DFT results

## alpha′-Ag3In, (001) in-plane biaxial strain of -1.5%
DFT-r2SCAN results
remark: doubtful: the k-mesh, or the interpolation on it, may be too coarse
strain-induced change in total energy: -1.144 meV atom⁻¹
direction-averaged in-plane stress σ_ip (positive for tension): -0.258 GPa

## alpha-MgH2 in P42/mnm, ε_[110] = -0.5%, uniaxial
AM05 results
strain-induced change in total energy: 0.077 meV atom⁻¹
uniaxial stress (+ tensile, − compressive): -0.480 GPa

## rock-salt NaF in Fm-3m, -1% uniaxial strain along [111]
DFT-PBEsol results
strain-induced change in total energy: 0.282 meV atom⁻¹
uniaxial stress (+ tensile, − compressive): -0.667 GPa

## zinc blende BP in F-43m, ε_[111] = +1%, uniaxial
DFT (LDA) results
strain-induced change in total energy: 1.487 meV atom⁻¹
uniaxial stress (+ tensile, − compressive): 4.186 GPa

## ordered Si0.5Ge0.5 in P-3m1, ε_[0001] = +2.4%, uniaxial
DFT-r2SCAN results
strain-induced change in total energy: 7.113 meV atom⁻¹
uniaxial stress (+ tensile, − compressive): 4.465 GPa

## Li in Im-3m, +1.6% biaxial strain in the (001) plane
MEAM (force field) results
strain-induced change in total energy: 1.362 meV atom⁻¹
direction-averaged in-plane stress σ_ip (positive for tension): 0.400 GPa

## ordered Mg0.5Zn0.5O in P-4m2, (100) in-plane biaxial strain of +1.6%
rigid-ion Morse (force field) results
strain-induced change in total energy: 3.945 meV atom⁻¹
direction-averaged in-plane stress σ_ip (positive for tension): 3.358 GPa

## InBPSb in R3m, under biaxial strain of +3% in the (0001) plane, other dimensions fixed
PET-MAD-S 1.6 (machine-learned potential) results
strain-induced change in total energy: 19.65 meV atom⁻¹
direction-averaged in-plane stress σ_ip (positive for tension): 4.574 GPa